Computed values

Formula; Symmetry; Case; Method; Remark; Result
delta1-molybdenum mononitride; -; -; revTPSS; doubtful: it includes the strain energy of another functional's geometry; structural energy difference relative to the P63mc form 115.2 meV atom⁻¹
BaGeF6 (barium hexafluorogermanate); R-3m, #166; +2.4% isotropic strain within the (0001) plane; MACE-MPA-0 (machine-learned potential); without LO-TO splitting; top zone-centre optical mode 571 cm^-1
LiLaV3O8; P3, #143; -; PBE+U; -; heat of formation -2.77 eV per atom
Sc2CuGeN4; P-6m2, #187; fixed Sc2CuSiN4 cell; DFT-PBEsol; -; density of states within about 0.2 eV of the Fermi energy 0.408 states/eV per atom